Computed values

RPBE at r2SCAN's lattice predicts that O on P's site next to Si on In's site in zinc-blende InP in F-43m (charge +2, Cs symmetry, local vibrational mode: the 3rd highest of 7 found about its light atoms) (remark: the defect has a further local mode, which wasn't calculated) has a harmonic wavenumber (64-site cell, one k-point) of 394 cm-1.

HSE06-D3(BJ) on r2SCAN+rVV10 geometries gives one C atom on free-standing graphene with a divacancy whose 4 rim atoms are replaced by N and O in turn (remark: r2SCAN+rVV10 missed the one such barrier measured; only between two bound sites, not for getting free; assumes that the spin changes freely; leaving the opening costs more; changing places with one of the sheet's atoms may be far easier; partly strain, at r2SCAN+rVV10's lattice constant) a barrier to pass through the sheet from where it lands of 1.02 eV.

transition-state theory with Eckart tunneling on PW6B95-D3(BJ)//ωB97X-D3(BJ) predicts that the vapor-phase ligand metathesis of SiBr4 with SiH(CH3)3 giving SiHBr3 and SiBr(CH3)3 (remark: not checked against measurements) has a log10 of the rate constant in cm³ molecule⁻¹ s⁻¹ (100 °C, high-pressure limit) of -35.3, a log10 of the rate constant in cm³ molecule⁻¹ s⁻¹ (200 °C, high-pressure limit) of -30.9, a log10 of the rate constant in cm³ molecule⁻¹ s⁻¹ (300 °C, high-pressure limit) of -28.0 and a log10 of the rate constant in cm³ molecule⁻¹ s⁻¹ (400 °C, high-pressure limit) of -26.0.

RPBE gives boron interstitial at an ⟨a⟩ edge dislocation with {10-10} glide plane in Co in P63/mmc, No. 194 (slip vector 1/3⟨11-20⟩, slip plane (1-100), dislocation line parallel to [0001], linear defect density 1 per 8.2 Å) (remark: the same calculation in r2SCAN missed its lab check in other metals) a binding energy to the dislocation (positive if they attract) of 1.08 eV.

r2SCAN with half a core hole predicts that an O atom (neighbours Ga at 1.87 Å (which has 5 O), Ga at 1.94 Å (5 O), In at 2.08 Å (5 O)) in amorphous In-Ga oxide (In:Ga = 1:5) (defect-free, quenched sample 6, 1 eV broadening, energy scale calibrated to ZnO's measured peak) (remark: not checked against measurements; a learned potential made the glass) has a peak cross-section of the O K-edge absorption (1st of 4 peaks) of 0.72 Mb, a peak cross-section of the O K-edge absorption (2nd of 4 peaks) of 0.89 Mb, a peak cross-section of the O K-edge absorption (3rd of 4 peaks) of 0.79 Mb and a peak cross-section of the O K-edge absorption (4th of 4 peaks) of 0.97 Mb.

DD-PBE0 on HSE06 geometries predicts that an In–In defect pair (In(Sn)–In(Sn)) in rutile O2Sn in P42/mnm, No. 136 (charge -1, spin 1/2, about Cs symmetry, nucleus: In with 6 O at 2.06 to 2.21 Å, part of the defect, 2.21 Å from the atom with the most spin) has a quadrupole coupling eQVzz/h of ¹¹⁵In of -108 MHz and a net spin on the atom (in its Voronoi cell) of -0.004 electrons.

CCSD(T)//ωB97X-D3(BJ) gives the protonolysis reaction BCl3(g) + CH3C(O)OH(g) → BCl2OC(CH3)(O)(g) + HCl(g) (remark: the same calculation in ωB97M-V missed its lab check on activation energies) an activation enthalpy at 298 K (from separated reactants, singlet path) of -14.0 kJ/mol.

r2SCAN-D4//ωB97X-D3(BJ) predicts that a reaction intermediate of ScBr3 + TiCl4 → ScBr2Cl + TiBrCl3 (ligand exchange, gas phase) (spin singlet, original and newly formed bonds coexisting) (remark: not checked against measurements) has an enthalpy at 298 K relative to the separated reactants of -72.5 kJ/mol.

RPBE gives a dangling bond on a Ga atom back-bonded to two As and one O, near the interface between Al2O3 and In0.5Ga0.5As(001) terminated by cations (0.5 Å into the In0.5Ga0.5As from interface 1, the upper cation-terminated (001) face of In0.5Ga0.5As against Al2O3, total charge 0, reaction: among the atoms of Ga-H + HCl, a step that breaks Cl-H and forms In-Cl, Al-O and H-H) (remark: one path at one site in one model; the H2 is bound to the site; the start is hardly a minimum; not checked against measurements) an energy of the initial state relative to the neutral passivated site alone and HCl in the gas of 0.79 eV.

PBEsol on r2SCAN geometries predicts that an Zn atom inserted into amorphous SrTiO3 (averaged over cells with only the lowest-energy site of each counted) (remark: not checked against measurements; a learned potential made the glass; a charge between them is left out, as it didn't stay on the guest) has a transition level above valence band (+2/0) of 2.73 eV.

DFT-r2SCAN gives an O atom (bonded to 3 Ga; 2.72 Å from the defect) at an O vacancy (charge 0; the missing O was bonded to 3 Ga; nearest metals Ga at 1.4 Å, Ga at 1.8 Å, Ga at 2.2 Å, Ga at 2.8 Å and Ga at 3.0 Å) in amorphous Ga2O3 (remark: such values missed their lab check; a learned potential made the glass) a quadrupole coupling C_Q of ¹⁷O of 5.04 MHz and a field-gradient asymmetry η of 0.42.

HSE06 on r2SCAN geometries gives an O atom (bonded to 3 In and 2 Zn at 2.02 to 2.42 Å) in amorphous In-Zn oxide (In:Zn = 1:2) (defect-free, quenched sample 4) (remark: such values missed their lab check; a learned potential made the glass) a quadrupole coupling C_Q of ¹⁷O of -2.48 MHz.

harmonic transition-state theory on rev-vdW-DF2 predicts that the dissociation of adsorbed Al(CH3CH(CH2)CH3)2(Cp) into adsorbed Al(CH3CH(CH2)CH3)2 and adsorbed Cp on Al/Ir-terminated IrAl(110) (remark: this method missed its lab check on barriers; an adsorbate's ring lies on the surface, and has nearly left its metal) has a log10 of the forward rate constant in s⁻¹ (200 °C) of 10.4, a log10 of the forward rate constant in s⁻¹ (300 °C) of 11.0 and a log10 of the forward rate constant in s⁻¹ (400 °C) of 11.4.

harmonic transition-state theory on RPBE//rev-vdW-DF2 predicts that the reaction SiH2Cl2* → SiHCl2* + H* on Si-terminated CoSi2(111) precovered with 3.6 CO per nm² (1.12 nm² cell) has a log10 of the backward rate constant in s⁻¹ (300 °C, per site at unit coverages) of 3.8 and a log10 of the reaction probability per collision from the gas (300 °C, if the layer doesn't block it) of -14.2.

rev-vdW-DF2//r2SCAN+rVV10 gives the etch step (*Si)2(*SiH)SiH + H(g) → (*Si)(*SiH)SiH2 + *Si• (H• breaking the Si-Si back bond; biaxially strained by -2%) on (2×1)-reconstructed Si(100) surface with each dimer atom capped by a single H (cell area 1.14 nm²) (remark: not checked against measurements) a reaction energy (from the separated reactants to the product) of -1.07 eV.

RPBE//rev-vdW-DF2 predicts that WOF4* dissociation to WOF3* + F* on the (112) face of Si-terminated tetragonal WSi2 carrying 3.2 N(CH3)2 per nm² (supercell area of 1.24 nm²) (remark: DFT didn't follow the whole path; the reactant is unbound in this method, so this means little) has an activation barrier from the adsorbed reactant of 0.80 eV.

r2SCAN+rVV10 gives Pt(MeCp)Me3 adsorbed on bare RuAl(110) (molecular adsorption, coverage 1.00 nm⁻²) (remark: this method missed its lab check; partly dissociated, with a bond stretched by over 18%; at best metastable, as a reacted form is lower in r2SCAN+rVV10) an adsorption energy (negative if bound) of -2.79 eV.

r2SCAN on HSE06 geometries predicts that interstitial Ir in β-Si3N4 in P63/m (charge 0, spin 1/2, about C1 symmetry, nucleus: Si with 4 N at 1.72 to 1.77 Å, 2.69 Å from the atom with the most spin) (remark: the isotropic part lacks core polarization) has an isotropic ²⁹Si hyperfine coupling a of 2.07 MHz and an axial ²⁹Si hyperfine coupling b (A∥ = a + 2b) of -0.32 MHz.

RPBE//r2SCAN+rVV10 predicts that the reaction Ta(NtBu)(NEt2)3 → Ta(NtBu)(NEt2)2* + NEt2* (dissociative adsorption) on TiN(100) surface without adsorbates (1.16 nm² supercell) (remark: not checked against measurements) has an adsorption energy before reaction (negative if bound) of 2.45 eV, a reaction energy (from the separated reactants to the product) of 2.78 eV and a reaction energy (from the separated reactants to the product, at the best site found) of 1.93 eV.

DFT-r2SCAN gives 0.781 at.% Ti-substituted Si (Fd-3m, impurity density 3.9×10²⁰ cm⁻³) (periodic charge-neutral doping, pristine r2SCAN lattice constants, SOC not included) (remark: not checked against measurements) a shift of the valence band edge on doping (aligned at the host's cores) of -0.048 eV, a spectral weight kept by the valence band edge of 95 %, a share of the valence band edge on Ti of 6.1 %, a shift of the conduction band edge on doping (aligned at the host's cores) of -0.080 eV, a spectral weight kept by the conduction band edge of 63 % and a share of the conduction band edge on Ti of 46 %.

HSE06 on r2SCAN geometries gives an O atom (bonded to 1 In, 1 Ga and 2 Zn at 1.82 to 2.26 Å) in amorphous In-Ga-Zn oxide (In:Ga:Zn = 1:1:2) (defect-free, quenched sample 8) (remark: such values missed their lab check; a learned potential made the glass) a quadrupole coupling C_Q of ¹⁷O of 4.77 MHz.

LDA on r2SCAN+rVV10 geometries gives a free-standing (100) film of 6 cation layers cut from polar orthorhombic (Pca21) ZrO2 (polar axis c, 1×2 cell, bare, doped with 1 Zn for Zr and 1 O vacancy per 51 Å² cell, dopants in the outermost cation layer) (remark: the same calculation in r2SCAN+rVV10 missed its lab check; the doped film is only metastable with the dopants in the middle; includes a rearrangement of a face with the dopants in the middle) a segregation energy from the film's middle (negative if favorable) of -1.857 eV per Zn.

r2SCAN with HSE06 band edges predicts that a Nb atom occupying an In lattice site in wurtzite InN in P63mc, No. 186 (remark: a further charge may be stable; this method missed its lab check) has a highest stable charge of 2 e and a lowest stable charge of 0.00 e.

DFT-r2SCAN gives NaCl in Fm-3m (in tension along [111], other stresses relaxed) (remark: past the first instability in r2SCAN) a transverse strain (along [1-10], at 52.5% tensile strain) of 0.4 %, a transverse strain (along [1-10], at 55% tensile strain) of 1.1 %, a transverse strain (along [1-10], at 57.5% tensile strain) of 1.8 % and a transverse strain (along [1-10], at 60% tensile strain) of 2.7 %.